We ran DFT-PBEsol on orthorhombic magnesium molybdenum selenide Mg₂MoSe₅ (Cmcm) (under 15 GPa) and found that its DOS within ~0.4 eV of EF is 0.491 states/eV per atom.
When monoclinic MnAg₁₀ intermetallic (C2/m) is calculated with DFT-r2SCAN, the DOS within ~0.4 eV of EF is 0.275 states/eV per atom, the spin polarization ratio near the Fermi energy is -9.59 % and the max. atomic spin moment ms is 4.224 Bohr magnetons.
When tetragonal vanadium molybdenum tantalum oxide VMoTaO₆ (P4₂nm) is calculated with DFT-r2SCAN (remark: not the ground state; doubtful), the DOS within ~0.4 eV of EF is 0.394 states/eV per atom.
We ran DFT-PBEsol on orthorhombic calcium iron iridium germanide CaFeIrGe₂ (F222) (F222 ordering) (remark: doubtful: it relaxed to a cell whose proportions differ from the given one's by over 8%) and found that its DOS within ~0.4 eV of EF is 0.646 states/eV per atom, its spin polarization ratio near the Fermi energy is -18.75 %, its max. atomic spin moment ms is 0.555 Bohr magnetons and its energy relative to the I-4m2 ordering is -11.11 meV/atom.
We ran DFT-PBEsol on tetragonal manganese gold nitride Mn₃AuN (P-4m2) (+3% isotropic strain within the (110) plane) and found that its DOS within ~0.4 eV of EF is 0.917 states/eV per atom, its max. atomic spin moment ms is 3.043 Bohr magnetons and its average of the two in-plane principal stresses (tension taken as positive) is 7.287 GPa.
We ran WC on trigonal tungsten molybdenum nitride W₅MoN₆ (P3m1) (biaxially strained by +2% in the (0001) plane, cell otherwise fixed) and found that its DOS within ~0.4 eV of EF is 0.711 states/eV per atom.
When CuCrO4 (Cmcm) (+1.6% uniaxial strain along [100], other dimensions held) is calculated with DFT-r2SCAN (remark: doubtful: this method may have relaxed the cell to another structure than the given one), the DOS within ~0.4 eV of EF is 0.286 states/eV per atom.
We ran DFT-r2SCAN on orthorhombic TaVAl₆ intermetallic (Amm2) and found that its DOS within ~0.4 eV of EF is 0.197 states/eV per atom and its energy relative to the P4/mmm ordering is 1.792 meV/atom.
When tetragonal MgPd₂Zn intermetallic (P4/mmm) (P4/mmm site ordering, fraction of unlike pairs = 67%) is calculated with DFT-PBEsol (remark: doubtful: the k-mesh, or the interpolation on it, may be too coarse), the DOS within ~0.4 eV of EF is 0.244 states/eV per atom and the energy relative to the Fm-3m ordering is -11.78 meV/atom.
We ran DFT-HSE06 on trigonal strontium tantalum hafnium oxide Sr₃Ta₂HfO₉ (P-3m1) and found that its DOS within ~0.4 eV of EF is 0.190 states/eV per atom, its isotropic shear modulus μ (Hill approximation) is 82.61 GPa, its VRH Young's modulus is 216.7 GPa, its C11 is 294.5 GPa, its C12 is 128.6 GPa and its C13 is 152.8 GPa.
When cubic copper zinc oxide Cu₆ZnO₈ (Fm-3m) (under uniaxial strain of -1.5% in the [111] direction) is calculated with OFR2, the DOS within ~0.4 eV of EF is 0.463 states/eV per atom.
We ran TM on triclinic C₁₄H₄Te₁₂ (P-1) (under 4.5 GPa) and found that its DOS within ~0.4 eV of EF is 0.115 states/eV per atom.
We ran DFT-PBEsol on weberite-type Ag₂Te₂O₇ (remark: doubtful: the average over energy may be far from the value at the Fermi level itself, and can even change the other way) and found that its DOS within ~0.4 eV of EF is 0.330 states/eV per atom.
We ran GFN1-xTB (tight binding) on trigonal B₂NAs (P3m1) (remark: doubtful: it relaxed to a cell whose proportions differ from the given one's by over 8%) and found that its DOS within ~0.4 eV of EF is 0.216 states/eV per atom.
We ran TASK on monoclinic Ti₈Si₂C₃N (Cm) (applied [001]–[010] shear of +1.5%) and found that its DOS within ~0.4 eV of EF is 0.407 states/eV per atom.
We ran DFT-r2SCAN on monoclinic magnesium niobium oxide MgNb₅O₁₂ (C2) and found that its DOS within ~0.4 eV of EF is 0.272 states/eV per atom.
We ran DFT (LDA) on monoclinic NbVIr₁₀ intermetallic (C2/m) and found that its DOS within ~0.4 eV of EF is 0.729 states/eV per atom.
We ran DFT-PBEsol on tetragonal V₂Au₃Zn intermetallic (P4/mmm) and found that its DOS within ~0.4 eV of EF is 0.906 states/eV per atom and its max. atomic spin moment ms is 1.172 Bohr magnetons.
When tetragonal Fe₂CoPd₉ intermetallic (P4/mmm) (applied [001]–[100] shear of +6.75%) is calculated with optPBE-vdW, the DOS within ~0.4 eV of EF is 1.129 states/eV per atom, the spin polarization ratio near the Fermi energy is -52.25 % and the max. atomic spin moment ms is 3.186 Bohr magnetons.
When orthorhombic Ta₂NbIr₃Ga₃ intermetallic (Ama2) is calculated with DFT-r2SCAN, the DOS within ~0.4 eV of EF is 0.347 states/eV per atom and the relative energy taking the Amm2 atomic ordering with 0% unlike-species pairs as zero is -0.052 meV/atom.
We ran HISS on Nb4Mn4Ni4Zn3Ga (P-43m) and found that its DOS within ~0.4 eV of EF is 0.255 states/eV per atom.
We ran DFT-PBEsol on cubic barium manganese niobium oxide Ba₂MnNbO₆ (Fm-3m) (collinear AFM, moments changing sign from one (001) plane to the next) and found that its DOS within ~0.4 eV of EF is 0.193 states/eV per atom, its max. atomic spin moment ms is 3.522 Bohr magnetons and its energy referenced to the solution from a ferromagnetic initial guess is -35.77 meV per Mn atom.
When monoclinic Au₄In₃Sn₃ intermetallic (P2/c) is calculated with DFT-HSE06, the DOS within ~0.4 eV of EF is 0.348 states/eV per atom.
When trigonal tin lead silicide Sn₅Pb₄Si₃ (P3m1) (under 0.5 GPa) is calculated with DFT-r2SCAN, the DOS within ~0.4 eV of EF is 0.192 states/eV per atom.
When rhombohedral CoAg₄Al₃ intermetallic (R3m) (ferromagnetic) is calculated with DFT-r2SCAN, the DOS within ~0.4 eV of EF is 0.367 states/eV per atom, the spin polarization ratio near the Fermi energy is -19.65 % and the max. atomic spin moment ms is 1.104 Bohr magnetons.
When trigonal ZrNbCAs (P3m1) is calculated with DFT-PBEsol, the DOS within ~0.4 eV of EF is 0.321 states/eV per atom.
When hexagonal Fe₂BC (P-6m2) is calculated with DFT-r2SCAN, the DOS within ~0.4 eV of EF is 0.485 states/eV per atom, the spin polarization ratio near the Fermi energy is 2.40 % and the max. atomic spin moment ms is 1.088 Bohr magnetons.
We ran DFT-PBEsol on orthorhombic strontium copper nickel phosphide SrCuNiP₂ (F222) (I-4m2 ordering) and found that its DOS within ~0.4 eV of EF is 0.318 states/eV per atom.
We ran WC on monoclinic cobalt palladium telluride Co₃PdTe₈ (C2/m) (under uniaxial strain of -1.6% in the [010] direction) and found that its DOS within ~0.4 eV of EF is 0.583 states/eV per atom.
We ran DFT-HSE06 on monoclinic Ba₄Sn₂Bi₅ intermetallic (P2/m) and found that its DOS within ~0.4 eV of EF is 0.396 states/eV per atom.
When hexagonal MnGa₂Al₆ intermetallic (P-62m) (P-62m site ordering, fraction of unlike pairs = 0%) is calculated with DFT-PBEsol, the DOS within ~0.4 eV of EF is 0.405 states/eV per atom.
We ran DFT (LDA) on monoclinic tin platinum telluride SnPt₄Te₁₀ (C2/m) (under 3 GPa) and found that its DOS within ~0.4 eV of EF is 0.383 states/eV per atom.